Si$_{0.5}$Ge$_{0.5}$(100)-(2×1) slab whose dimer atoms each carry one H, reaction Si-H* + GaMe3 → Si-GaMe2* + CH4 (ligand exchange on a hydrogen-ended surface), surface cell area 1.22 nm² by RPBE//r2SCAN+rVV10 (remark: not checked against measurements; one random arrangement of the alloy) → adsorption energy before reaction (negative if bound) 0.36 eV, reaction energy (from the separated reactants to the separated products) -0.63 eV, reaction energy (from the separated reactants to the adsorbed products, before desorption) -0.49 eV, desorption energy of the gaseous product -0.14 eV
otherwise H-covered Ge(001)-2×1, reaction GeH4(g) → GeH3* + H* (dissociative adsorption) at the two atoms of one dimer (bare Ge and bare Ge), 2.56 nm² cell by HSE06-D3(BJ)//r2SCAN+rVV10 (remark: not checked against measurements) → adsorption energy before reaction (negative if bound) -0.47 eV, reaction energy (from the separated reactants to the product) -1.93 eV
α-cristobalite SiO$_{2}$(101) terminated by 4.9 non-geminal single silanol groups per nm², reaction O-Hf(C5H5)(NMe2)2* + O3 → O-Hf(C5H5)(NMe2)(NMeCH2-OOOH)* (oxidant's insertion; following O-H* + HfCp(NMe2)3 → O-Hf(C5H5)(NMe2)2* + HNMe2; the grafted Hf is bonded to one O of the surface), surface cell area 1.63 nm² by r2SCAN+rVV10 (remark: not checked against measurements; an electron probably moves on adsorption; the surface has already gained unpaired spins) → adsorption energy before reaction (negative if bound) -1.22 eV
Si(111) with a monolayer of H (one on each outermost Si atom), etch step (*Si)GeF3 + H2O(g) → *SiH + GeF3(OH)(g) (H2O breaking the last Ge-Si back bond), 1.15 nm² supercell by r2SCAN+rVV10 (remark: not checked against measurements) → adsorption energy before reaction (negative if bound) -0.37 eV, reaction energy (from the separated reactants to the separated products) 0.51 eV, reaction energy (from the separated reactants to the adsorbed products, before desorption) 0.24 eV, desorption energy of the gaseous product 0.26 eV
β-Si3N4(0001) with 6.0 NH2 and 6.0 NH per nm², etch step (*N)2(*NH)SiF + H2(g) → (*N)2SiHF···*NH2 (H2 adding across the Si-N back bond (to *NH)), 1.50 nm² cell by r2SCAN+rVV10 (remark: not checked against measurements) → adsorption energy before reaction (negative if bound) -0.03 eV, reaction energy (from the separated reactants to the product) 1.73 eV
adsorbate-free GaAs(001)-β2(2×4), reaction GaCl3(g) → GaCl2* + Cl* (dissociative adsorption; GaCl2 goes to the Ga atom and Cl to the As atom) at a threefold atom at the trench's edge and the dimer atom that it bears (bare Ga and bare As), surface cell area 2.55 nm² by ωB97M-V//r2SCAN+rVV10 (remark: not checked against measurements) → adsorption energy before reaction (negative if bound) -1.68 eV, reaction energy (from the separated reactants to the product, at the best site found) -1.11 eV
clean (2×1)-reconstructed Si$_{0.25}$Ge$_{0.75}$(001) under −3.0% epitaxial strain, matched to Si, reaction SiH2Cl2(g) → SiHCl2* + H* (dissociative adsorption) at the two atoms of one dimer (bare Si and bare Si), surface cell area 2.36 nm² by RPBE//r2SCAN+rVV10 (remark: not checked against measurements; one random arrangement of the alloy) → adsorption energy before reaction (negative if bound) 0.16 eV, reaction energy (from the separated reactants to the product) -1.53 eV
bare monoclinic HfO2(-111), etch step NF3(g) → F (on 1 Hf) + NF2 (on 1 Hf) (NF3 breaking its N-F bond), 1.31 nm² cell by HSE06-D3(BJ)//r2SCAN+rVV10 (remark: not checked against measurements) → adsorption energy before reaction (negative if bound) -0.38 eV, reaction energy (from the separated reactants to the product) -0.74 eV
adsorbate-free rutile SnO$_{2}$(110), etch step CH3F(g) → CH3 (on 1 O) + F (on 1 Sn) (CH3F breaking its C-F bond), 1.29 nm² supercell by HSE06-D3(BJ)//r2SCAN+rVV10 (remark: not checked against measurements; sensitive to the slab's thickness) → adsorption energy before reaction (negative if bound) -0.82 eV, reaction energy (from the separated reactants to the product) -2.22 eV
W(110) surface, no adsorbates or surface termination groups, reaction HfCl4 → HfCl3* + Cl* (dissociative adsorption), surface cell area 1.13 nm² by RPBE//r2SCAN+rVV10 (remark: not checked against measurements) → adsorption energy before reaction (negative if bound) -1.12 eV, reaction energy (from the separated reactants to the product) -0.66 eV, reaction energy (from the separated reactants to the product, at the best site found) -1.17 eV
bare tetragonal SrTiO3(001), TiO2-ended, etch step CH3Cl(g) → CH3 (on 1 O) + Cl (on 1 Ti) (CH3Cl breaking its C-Cl bond), 1.21 nm² cell by HSE06-D3(BJ)//r2SCAN+rVV10 (remark: not checked against measurements) → adsorption energy before reaction (negative if bound) -0.71 eV, reaction energy (from the separated reactants to the product) -1.59 eV
amorphous Al$_{2}$O$_{3}$ surface with an F coverage of 7.2 nm⁻², ligand transfer F* + SnCl4 → Cl* + SnFCl3, which hands Cl to a top Al atom (originally bonded to 2 O and 2 F), surface unit cell of 1.11 nm² by ωB97M-V//r2SCAN+rVV10 (remark: not checked against measurements; one patch of a glass that a learned potential made; the surface is metastable, as it has a lower form) → adsorption energy before reaction (negative if bound) -0.78 eV, reaction energy (from the separated reactants to the separated products) 0.56 eV, reaction energy (from the separated reactants to the adsorbed products, before desorption) -0.59 eV, desorption energy of the gaseous product 1.16 eV
(010)-oriented β-Ga$_{2}$O$_{3}$ with a hydroxylated surface, 5.8 terminal and 5.8 bridge-bonded OH per nm², reaction O-H* + TiCl4 → O-TiCl3* + HCl (first ligand exchange), surface cell area 1.37 nm² by r2SCAN+rVV10 (remark: not checked against measurements) → adsorption energy before reaction (negative if bound) -1.85 eV, reaction energy (from the separated reactants to the separated products, at the best site found) -1.41 eV
hydroxylated monoclinic ZrO$_{2}$(001) surface with a bridging OH density of 7.5 nm⁻², reaction O-Hf(NMe2)3* + H2O → O-Hf(NMe2)2(OH)* + HNMe2 (co-reactant's ligand exchange; following O-H* + Hf(NMe2)4 → O-Hf(NMe2)3* + HNMe2; the grafted Hf is bonded to two O and one OH of the surface), surface cell area 1.07 nm² by RPBE//r2SCAN+rVV10 (remark: not checked against measurements) → adsorption energy before reaction (negative if bound) -0.13 eV, reaction energy (from the separated reactants to the separated products) -0.79 eV, reaction energy (from the separated reactants to the separated products, at the best site found) -1.76 eV, reaction energy (from the separated reactants to the adsorbed products, before desorption) -0.45 eV, desorption energy of the gaseous product -0.34 eV
4H-SiC(0001):H, reaction SiCl2(g) + H* → SiHCl2* (insertion in a surface bond) at a surface Si atom, surface cell area 0.98 nm² by ωB97M-V//r2SCAN+rVV10 with a CCSD(T) cluster correction (remark: not checked against measurements) → adsorption energy before reaction (negative if bound) -0.27 eV, reaction energy (from the separated reactants to the product) -1.27 eV